Simulation summary

Calculations on CuVO2 in #12 with HSE06 (remark: with a line 71% as strong at 372 cm⁻¹) yield a position of the strongest Raman peak (HSE06) of 352 cm⁻¹. Calculations on strontium fluoride (SrF2) in #194 with HSE06+D3 (remark: with a line 89% as strong at 237 cm⁻¹) yield a position of the strongest Raman peak (HSE06) of 95 cm⁻¹.